Computed values

Within HSE06 with spin–orbit coupling, 6R-CaSi₂ [R-3m, No. 166] is found to have a undoped Seebeck coefficient with scattering by density of states (300 K) of -9 μV/K.
S on Mo's site in 3R-MoSeS [R3m] was studied in HSE06 hybrid DFT, where its transition level above valence band (0/-1) equals 0.59 eV, its transition level below conduction band (0/-1) equals 0.78 eV, its transition level above valence band (-1/-2) equals 1.21 eV and its transition level below conduction band (-1/-2) equals 0.17 eV.